Calculated properties

We ran optB88-vdW on rev-vdW-DF2 geometries on an ordered monolayer of the phosphonic acid C11H25O4P (R-PO(OH)2 → RPO3H* + ½ H2, R = 11-hydroxyundecyl) on unmodified cobalt (0001) (4.76 molecules per nm², 1 per cell) (remark: not checked against measurements) and found that its grafting energy per molecule from the vapour onto the ungrafted surface (favourable when negative) is -3.13 eV.
We ran a collision-limit estimate on ωB97M-V//PBE0-D3(BJ) on the gas-phase reaction Te(CF3)Cl → TeCl + CF3 (remark: not checked against measurements; spin-orbit coupling is treated only roughly) and found that its maximum possible log10 k∞ at 200 °C, k∞ in s⁻¹ is -4.2, its maximum possible log10 k∞ at 300 °C, k∞ in s⁻¹ is -0.4 and its maximum possible log10 k∞ at 400 °C, k∞ in s⁻¹ is 2.3.
We ran r2SCAN-D4//PBE0-D3(BJ) on the gas-phase reaction Li(iPr-amd) + H2O → Li(OH) + HiPr-amd (iPr-amd: N,N'-diisopropylacetamidinato) (remark: not checked against measurements; the saddle lies below the separated products; the reactants first form a complex; the barrier from the reactants' complex may be much higher) and found that its ΔH‡ (298 K), one step, relative to separated reactants is -71.8 kJ mol⁻¹.
When the reaction CHNC* → CH* + CN* on Ni(111) is calculated with r2SCAN+rVV10//rev-vdW-DF2 (remark: the same calculation in rev-vdW-DF2 missed its lab check), the barrier height from the adsorbed reactant to the transition state is 0.40 eV.
When the aqueous-phase ligand substitution [Ni(H₂O)₆]²⁺ + C₂H₆O₇P₂²⁻ → [Ni(C₂H₆O₇P₂)(H₂O)₄] + 2 H₂O (ligand, in any protonation state: 1-hydroxyethane-1,1-diphosphonate) is calculated with r2SCAN-D4/SMD//B3LYP-D4 with no outer waters (remark: the same calculation in ωB97M-V/SMD missed its lab check; the method's mean absolute error on like measurements is 8.8 log units), the log10 of the stability constant at 25 °C is 16.2.
We ran HSE06 on r2SCAN geometries on an H atom (of a hydroxyl; nearest O at 0.981 and 1.83 Å; its O has Zn at 2.07 Å (which has 4 O), In at 2.12 Å (5 O)) at interstitial H (charge +1; as a hydroxyl; nearest metals Zn at 2.4 Å, In at 2.7 Å, In at 2.7 Å, In at 2.7 Å and Ga at 3.4 Å) in amorphous In-Ga-Zn-O (In:Ga:Zn = 3:1:2) (remark: such values missed their lab check, which had only other elements; a learned potential made the glass) and found that its ²H QCC (C_Q) is 0.246 MHz and its asymmetry ηQ of the quadrupole coupling tensor is 0.09.
When an O atom (bonded to 2 In and 2 Zn; 2.76 Å from the defect) at interstitial H (charge -1; as H on metal; nearest metals Zn at 1.6 Å, In at 2.0 Å, Zn at 2.3 Å, Zn at 2.8 Å and In at 3.3 Å) in amorphous In-Zn oxide (In:Zn = 1:2) is calculated with r2SCAN (remark: not checked against measurements; a learned potential made the glass; usually not the lowest form at this charge; without the cell's charged background, about 0.2 eV higher per unit of positive charge; with the core hole its sign may differ), the initial-state oxygen 1s core-electron binding energy minus its mean value in the film without defects is -0.15 eV and the O 1s BE shift (initial state only, same atom, defective minus pristine) is 0.06 eV.
We ran r2SCAN+rVV10 on (3-aminopropyl)triethoxysilane adsorbed on hydroxylated monoclinic HfO2(-111), with 2.3 terminal OH and 2.3 bridging OH per nm² (coverage 0.76 per nm², intact) (remark: partly dissociated, with a bond stretched by over 18%; a bond of the surface opens) and found that its net QTAIM charge of the adsorbate is 0.17 e and its ΔE_vac on adsorption is -0.82 eV.
We ran non-spin-polarized r2SCAN+rVV10//rev-vdW-DF2 in VASP on the dissociation of adsorbed CH₂NH₂ into adsorbed CHNH₂ and H on W(110) (remark: the same calculation in rev-vdW-DF2 missed its lab check; these minima needn't be the lowest) and found that its forward activation energy from the local minimum immediately preceding the transition state is 0.551 eV and its reverse activation barrier from the local minimum immediately after the transition state is 1.066 eV.
We ran HSE06 on r2SCAN geometries on the embedded four-layer slab with hexagonal stacking on (111) in aluminium arsenide (AlAs) (space group F-43m) (both faces together) and found that its electron potential-energy step across the fault, towards the cation face is 0.104 eV.
We ran HSE06 ΔSCF on r2SCAN geometries on a C–C defect pair (C(O)–C(Al)) in α-aluminum(III) oxide (charge -1, atom: C with 1 C at 1.32 Å and 3 Al at 1.94 to 2.08 Å, part of the defect) (remark: such values missed their lab check) and found that its C 1s core-level shift with respect to C_Al in the +1 charge state is -11.00 eV.
We ran transition-state theory on ωB97M(2)//PBE0-D3(BJ) on the gas-phase reaction W(OiPr)6 + NH3 → W(NH2)(OiPr)5 + iPrOH (remark: not checked against measurements; the barrier from the reactants' complex may be much higher) and found that its log10(k′/s⁻¹), with k′ the pseudo-first-order rate constant at 100 Pa co-reactant and 200 °C is -11.6, its log10(k′/s⁻¹), with k′ the pseudo-first-order rate constant at 100 Pa co-reactant and 300 °C is -9.2 and its log10(k′/s⁻¹), with k′ the pseudo-first-order rate constant at 100 Pa co-reactant and 400 °C is -7.5.